Simulation summary

r²SCAN run on AlN, Cl at the N position, net spin 1 μB at charge +1 and 0 μB at charge 0, in a metastable form at charge 0 (remark: this method missed its lab check) finished: (0/+1) donor level above the valence band = 4.69 eV, (0/+1) donor level below the conduction band = 0.21 eV
HISS run on an N vacancy with added F near the interface of Si3N4 on the polar faces of Al0.25Ga0.75N, 1.2 Å into the amorphous Si3N4 from interface 1, the metal face, (0001), of Al0.25Ga0.75N against Si3N4 (remark: one site in one model; not checked against measurements) finished: binding energy of F relative to a free F atom (positive if bound), charge state +2 before and after binding = 6.82 eV, binding energy of F relative to a free F atom (positive if bound), charge state +1 before and after binding = 4.77 eV, binding energy of F relative to a free F atom (positive if bound), charge state 0 before and after binding = 5.45 eV, F BE w.r.t. isolated atom (Fermi level at Al₀.₂₅Ga₀.₇₅N VB maximum, positive = bound) = 5.02 eV, energy gain on capture of a neutral F atom from vacuum (Fermi level at the centre of the Al₀.₂₅Ga₀.₇₅N gap, positive if exothermic) = 5.62 eV, binding energy relative to an isolated F atom with the Fermi level at the conduction band minimum of Al₀.₂₅Ga₀.₇₅N (positive = bound) = 4.48 eV
GGA-PBEsol run on HfO₂(1̄11) (monoclinic, clean surface), band of the rock of CH3 bonded to N (the higher in wavenumber of 2 such; one mode per cell) at the reacting site after the step SiMe3(NMe2) → SiMe3* + NMe2*, 1.3 nm² cell (remark: not checked against measurements; the product may have lower forms) finished: IIR per cell (E ⊥ surface) = 5.0 km/mol
G0W0@ωB97X-D3(BJ)//ωB97X-D3(BJ) run on gaseous FeF2(CO), name: carbonyldifluoroiron (remark: not checked against measurements) finished: ionization energy of occupied level 7, counted from the highest, degenerate levels grouped = 13.7 eV, ionization energy of occupied level 8, counted from the highest, degenerate levels grouped = 14.0 eV, ionization energy of occupied level 9, counted from the highest, degenerate levels grouped = 14.1 eV, ionization energy of occupied level 10, counted from the highest, degenerate levels grouped = 15.1 eV, ionization energy of occupied level 11, counted from the highest, degenerate levels grouped = 15.4 eV, ionization energy of occupied level 12, counted from the highest, degenerate levels grouped = 16.4 eV
optB88-vdW//rev-vdW-DF2 run on Mo((CH₃)₃CN)2(N(CH₃)₂)2* → Mo((CH₃)₃CN)(N(CH₃)₂)2* + (CH₃)₃CN* step on Mo(110) with a preadsorbed CH₃ layer of 5.7 nm⁻², 1.75 nm² cell (remark: the same calculation in rev-vdW-DF2 missed its lab check on clean surfaces' barriers; getting through the layer probably has a higher barrier) finished: ETS − EIS, with the adsorbed reactant as initial state = 0.78 eV, TS energy vs. gas-phase reactant = -0.35 eV
HSE06 on r2SCAN geometries run on Be-doped 3C-SiC (F-43m) with 3.12% of the C sites substituted (1.5×10²¹ cm⁻³), periodic array of neutral dopants, at the undoped r2SCAN lattice, site symmetry -42m, no spin-orbit coupling (remark: not checked against measurements; another form is close in energy, and other methods may prefer it; the valence band edge is ill-defined) finished: computed average energy above EV of the second-lowest minority-spin defect band in the gap = 1.92 eV, computed lowest energy of the second-lowest minority-spin intragap impurity band above the VB edge = 1.75 eV, computed upper edge of the second-lowest minority-spin in-gap impurity band relative to the VBM = 2.30 eV, filling of the second-lowest minority-spin impurity band in the gap = 0.0 %, localization on Be of the next-to-lowest minority-spin impurity band in the gap = 26 %, share of the second-lowest minority-spin intragap impurity band carried by the host atoms adjacent to the Be dopant = 33 %
PBEsol on r2SCAN+rVV10 geometries run on perovskite SrZrO3 with 1 Al for Zr and 1 Nb for Zr in 8 formula units, lowest arrangement found, stress-free, space group P-1, pseudocubic axes a ≤ b ≤ c (remark: not checked against measurements) finished: average Born effective charge of Sr along the a axis = 2.54 e, average Born dynamical charge of Sr along b = 2.54 e, average Born effective charge of Sr along the c axis = 2.52 e, average Born effective charge of Zr along the a axis = 5.88 e, average Born dynamical charge of Zr along b = 5.89 e, average Born effective charge of Zr along the c axis = 5.98 e
HSE run on Ga on Si's site near the interface of pseudomorphic Si0.75Ge0.25 on Si(001), 2.1 Å into the Si0.75Ge0.25 from interface 1, at a site bonded to 4 Si (remark: one site in one model) finished: total spin magnetization in charge state -1 = 0.00 Bohr magnetons, d_min of the Ga atom (bond to Si, q = -1) = 2.383 Å, IAO atomic charge of Ga for the defect in charge state -1 = -0.26 e
r²SCAN run on PtCoO₂ [R3̄m, rhombohedral], delafossite structure, in shear on (0001) along [01-10], other stresses relaxed (remark: not checked against measurements) finished: γ_eng at τ_peak = 36.8 %
PBEsol on HSE06 geometries run on Al₂O₃/GaN(0001), interstitial H (charge -1; 5.2 Å into the amorphous Al2O3 from the interface at the Ga face (0001) of GaN; nearest its centre are H at 0.0 Å, Al at 1.6 Å and Al at 2.3 Å) in a stack (remark: atoms' shifts narrowly missed their lab check; one small model of the interface; the glass has partly ordered; atoms move off their sites) finished: defect-induced O 1s BE shift in the initial-state approximation (one atom, 3.2 Å from the defect center) = -0.26 eV
DD-r2SCAN run on InGaZnO₄ [P2/m, monoclinic], O self-interstitial adjacent to Al at the Zn position, with its cations ordered, net spin 0 μB at charge +1 and 1 μB at charge 0, in a metastable form at charge +1 (remark: a lower electronic state was found; one charge is never the lowest (negative U); such values missed their lab check) finished: Franck–Condon shift dFC in charge state +1, from the geometry of charge state 0 = 2.82 eV, SHR in charge state +1, from the geometry of charge state 0 = 50, effective vibrational energy ħΩ of the charge +1 state along the +1/0 configuration coordinate = 56 meV, effective vibrational energy ħΩ of the charge 0 state along the +1/0 configuration coordinate = 38 meV
harmonic transition-state theory on rev-vdW-DF2 run on reaction Ta(CH₃)₃Cl₂* + H* -> Ta(CH₃)₃Cl* + HCl* on silicon-terminated TaSi₂(101̄2) precovered with 13.8 H/nm², 1.53 nm² cell (remark: this method missed its lab check on clean surfaces' barriers; the surface itself rearranges; the layer rearranges into a higher form than its reference, and a lower one may exist; may be too fast, as any rise to the separated fragments isn't counted) finished: base-10 logarithm of the per-site forward rate constant in s⁻¹ at 200 °C and unit coverages = -8.1, base-10 logarithm of the per-site forward rate constant in s⁻¹ at 300 °C and unit coverages = -4.3, base-10 logarithm of the per-site forward rate constant in s⁻¹ at 400 °C and unit coverages = -1.7